Simulation summary

| crystal | symmetry | case | method | remark | result |
|---|---|---|---|---|---|
| m-ZrO2(-111) hydroxylated with 4.5 bridging OH nm⁻² | - | reaction O-H* + MoCl5 → O-MoCl4* + HCl at a full inhibitor layer of bis(dimethylamino)dimethylsilane (bound by SiMe2(NMe2)2 + H* → SiC4H12N* + C2H7N; 2.3 per nm²), less one molecule per cell,, 1.33 nm² surface unit cell, gas-phase pressure of 10 Pa | transition-state theory on rev-vdW-DF2//r2SCAN+rVV10 | not checked against measurements; with estimated vibrations | log10 of the net rate per site in s⁻¹, ignoring competing reactions (250 °C) -1.6; log10 of the net rate per site in s⁻¹, ignoring competing reactions (400 °C) 1.8; log10 of the net rate per site in s⁻¹, ignoring competing reactions (550 °C) 3.7 |
| the reaction 2 Ru(acac)3(g) + 21/2 [AlH(CH3)2]2(g) → Ru2Al3(s) + 4 AlH2(acac)(g) + 14 Al(CH3)3(g) + 2 Hacac(g) + 11/2 H2(g) | - | Hacac: acetylacetone (enol), acac: acetylacetonate | ωB97M(2) with measured sublimation enthalpies and rev-vdW-DF2's formation energy of the solid | the same calculation in ωB97M-V missed its lab check | reaction enthalpy at 298 K -3.43 eV |
| Al2LiRh | Fm-3m, #225 | relaxed using the r2SCAN functional | DFT-HSE06 | - | mean Fermi velocity 10.6 ×10⁵ m/s |
| copper dialuminide (CuAl2) | I4/mcm, #140 | bound O–vacancy pair, with the vacancy on the Cu site,, O in 4-fold Al coordination | DFT-r2SCAN | not checked against measurements | binding energy of interstitial O to the vacancy (positive if they attract, without zero-point energy) 0.12 eV; binding energy of interstitial O to the vacancy (positive if they attract, with zero-point energy) 0.13 eV |